Simulation summary

With RPBE on r2SCAN+rVV10 geometries, we obtain for an MFM capacitor at 0 V (ferroelectric: Pca21 Hf0.5Zr0.5O2 (001), both electrodes: Si-terminated CoSi2 (001)) (8 cation planes thick, ordered alloy, fluorite-type CoSi2 strained to fit the film, abrupt single-domain model, polarization counted from cubic fluorite, with 1/2 O added for each outermost cation at its top interface, polarized away from the top interface) (remark: not checked against measurements; the electrode is strained by up to 5.1%; includes any change in the interface's reconstruction) an energy change from the stoichiometric interface (relative to O2 at 0 K, uncorrected) of -3.31 eV per O added.
With LDA on r2SCAN+rVV10 geometries, we obtain for a shorted metal-ferroelectric-metal structure of Pca2_1 HfO2(001) with Mo(110) as top and bottom electrodes (8 cation planes thick, bcc Mo strained to fit the film, abrupt single-domain model, polarization counted from cubic fluorite, with 1/2 O added for each outermost cation at its top interface, polarized away from the top interface) (remark: not checked against measurements; includes any change in the interface's reconstruction) an energy change from the stoichiometric interface (relative to O2 at 0 K, uncorrected) of -4.50 eV per O added.